P6<sub>3</sub>/mmc NbSe<sub>2</sub>(0001) on top of F-43m InP(110) by r2SCAN+rVV10 with HSE06 band edges (remark: this method failed a lab check: a barrier's change between two metals on one substrate) => electron barrier 0.74 eV, hole barrier 0.64 eV
Pnma SrNbO<sub>3</sub>(100) on top of P-4m2 InGaSb<sub>2</sub>(100) [zincblende (110)] by r2SCAN+rVV10 with HSE06 band edges (remark: this method failed a lab check: a barrier's change between two metals on one substrate) => electron barrier 0.02 eV, hole barrier 0.09 eV
TaNi<sub>2</sub>/c-BN(110) by r2SCAN with HSE06 band edges (remark: this method failed its lab check) => electron barrier 3.14 eV, hole barrier 2.64 eV
P-6m2 WN(10-12) on top of P4<sub>2</sub>/nmc ZrO<sub>2</sub>(001) by r2SCAN+rVV10 with HSE06 band edges (remark: this method failed a lab check: a barrier's change between two metals on one substrate) => electron barrier 0.94 eV, hole barrier 4.75 eV
a-Y<sub>0.7</sub>Nd<sub>0.3</sub>O<sub>1.5</sub>/ML WSe<sub>2</sub> interface by r2SCAN with hybrid band edges (remark: a learned potential made the glass; this method failed its lab check; 4f levels left out) => electron barrier 2.738 eV, hole barrier 0.817 eV
P6<sub>3</sub>/mmc Mg(10-10) on top of Pnna GeAsSe(001) by r2SCAN+rVV10 with HSE06 band edges (remark: this method failed a lab check: a barrier's change between two metals on one substrate) => electron barrier 0.99 eV, hole barrier 1.29 eV
amorphous LaNbO4 on Si by r2SCAN with hybrid band edges (remark: a learned potential made the glass; this method failed its lab check) => electron barrier 1.068 eV, hole barrier 3.179 eV
I4/mmm MoSi<sub>2</sub>(001) on top of Fm-3m Rb<sub>2</sub>PbCl<sub>6</sub>(100) by r2SCAN+rVV10 with HSE06 band edges (remark: this method failed a lab check: a barrier's change between two metals on one substrate) => electron barrier 0.37 eV, hole barrier 1.90 eV
Fm-3m YB12(100) on Pcca BiGaO3(001) by r2SCAN+rVV10 with HSE06 band edges (remark: this method failed a lab check: a barrier's change between two metals on one substrate) => electron barrier 1.16 eV, hole barrier 1.78 eV
Fd-3m Bi<sub>2</sub>Ir<sub>2</sub>O<sub>7</sub>(100) on top of Pbca HfO<sub>2</sub>(010) by r2SCAN+rVV10 with HSE06 band edges (remark: this method failed a lab check: a barrier's change between two metals on one substrate) => electron barrier 3.59 eV, hole barrier 2.42 eV
I4/mcm W<sub>5</sub>Si<sub>3</sub>(100) on top of P4/nmm BaHI(001) by r2SCAN+rVV10 with HSE06 band edges (remark: this method failed a lab check: a barrier's change between two metals on one substrate) => electron barrier 1.43 eV, hole barrier 2.07 eV
MoSi<sub>2</sub>/β-Ga<sub>2</sub>O<sub>3</sub>(100) by r2SCAN with HSE06 band edges (remark: this method failed its lab check) => electron barrier 0.54 eV, hole barrier 3.65 eV
Pm-3m LaB<sub>6</sub>(111) on top of P6<sub>3</sub>mc ZnO(11-20) by r2SCAN+rVV10 with HSE06 band edges (remark: this method failed a lab check: a barrier's change between two metals on one substrate) => electron barrier -0.09 eV, hole barrier 2.61 eV
ZrAg/AlN(0001) by r2SCAN with HSE06 band edges (remark: this method failed its lab check) => electron barrier 2.51 eV, hole barrier 3.10 eV
V<sub>2</sub>AlC/CdZnTe<sub>2</sub>(001) by r2SCAN with HSE06 band edges (remark: this method failed its lab check) => electron barrier 0.90 eV, hole barrier 0.58 eV
Ni<sub>2</sub>Si/N-terminated diamond(100) by r2SCAN with HSE06 band edges (remark: this method failed its lab check) => electron barrier 2.87 eV, hole barrier 2.43 eV
I4/mmm In(101) on C2/m NiPS3(001) by r2SCAN+rVV10 with HSE06 band edges (remark: this method failed a lab check: a barrier's change between two metals on one substrate) => electron barrier 0.96 eV, hole barrier 2.04 eV
I4/mcm Mo5Si3(101) on R-3m Ba3P2O8(0001) by r2SCAN+rVV10 with HSE06 band edges (remark: this method failed a lab check: a barrier's change between two metals on one substrate) => electron barrier 2.97 eV, hole barrier 4.09 eV
CaAu<sub>5</sub>/ZnO(10-10) by r2SCAN with HSE06 band edges (remark: this method failed its lab check) => electron barrier -0.01 eV, hole barrier 2.51 eV
ML WSi<sub>2</sub>N<sub>4</sub> supported on NiSi<sub>2</sub>(110) by r2SCAN+rVV10 with HSE06 band edges (remark: this method failed a lab check: a barrier's change between two contacts, against spectra) => electron barrier 1.561 eV, hole barrier 1.134 eV
MoPt2Si3 on InGaP2(110) by r2SCAN with HSE06 band edges (remark: this method failed its lab check) => electron barrier 0.96 eV, hole barrier 0.77 eV
WRh<sub>3</sub>/Si(100) by r2SCAN with HSE06 band edges (remark: this method failed its lab check) => electron barrier 0.61 eV, hole barrier 0.51 eV
Fm-3m HoS(100) on Fm-3m LiI(100) by r2SCAN+rVV10 with HSE06 band edges (remark: this method failed a lab check: a barrier's change between two metals on one substrate; 4f levels left out) => electron barrier 0.66 eV, hole barrier 4.31 eV
Pm-3n Mo<sub>3</sub>Ga(100) on top of Pnma Sb<sub>2</sub>S<sub>3</sub>(100) by r2SCAN+rVV10 with HSE06 band edges (remark: this method failed a lab check: a barrier's change between two metals on one substrate) => electron barrier 0.89 eV, hole barrier 0.90 eV
Mo<sub>2</sub>N/Ge(100) by r2SCAN with HSE06 band edges (remark: this method failed its lab check) => electron barrier 0.64 eV, hole barrier 0.01 eV
Rh2Si on Si(001), with segregated W by r2SCAN with HSE06 band edges (remark: this method failed its lab check) => electron barrier 0.63 eV, hole barrier 0.49 eV
YCu<sub>5</sub>/AlGaN<sub>2</sub>(000-1) by r2SCAN with HSE06 band edges (remark: this method failed its lab check) => electron barrier 1.72 eV, hole barrier 2.46 eV
Ba/N-terminated diamond(110) by r2SCAN with HSE06 band edges (remark: this method failed its lab check) => electron barrier 2.41 eV, hole barrier 2.88 eV
NiP/SiGe(110) by r2SCAN with HSE06 band edges (remark: this method failed its lab check) => electron barrier 0.77 eV, hole barrier 0.27 eV
fluorine at an interfacial interstitial position in the NiSi<sub>0.5</sub>Ge<sub>0.5</sub>(010)/Si<sub>0.5</sub>Ge<sub>0.5</sub>(001) contact, 1.62×10¹⁴ per cm² by r2SCAN meta-GGA (remark: another sort of site lies lower; a nearly equal site gives another shift; the Fermi level reaches a band edge; a lone dopant may differ; an idealized interface; this method failed its lab check) => electron barrier 0.59 eV, hole barrier 0.01 eV
PtTe2 on 4H-SiC(0001) by r2SCAN with HSE06 band edges (remark: this method failed its lab check) => electron barrier 0.99 eV, hole barrier 2.15 eV
PdSb<sub>2</sub>/c-BN(110) by r2SCAN with HSE06 band edges (remark: this method failed its lab check) => electron barrier 2.45 eV, hole barrier 3.34 eV